SiO2 on Si(001), Si dangling bond (backed by three Si, a centre of the Pb family) near the interface, 0.9 Å into the Si from interface 1, total charge 0, reaction: Si• + H2 → Si-H + H
functional: r2SCAN + harmonic transition-state theory
remark: one path at one site in one model; the released atom ends up bonded, not free; the products have a lower arrangement; only H's modes are counted; no tunnelling; the same calculation in HSE06 missed its lab check
kinetic isotope effect on the reverse rate, hydrogen over deuterium (at 125 °C): 4.5
kinetic isotope effect on the reverse rate, hydrogen over deuterium (at 400 °C): 2.4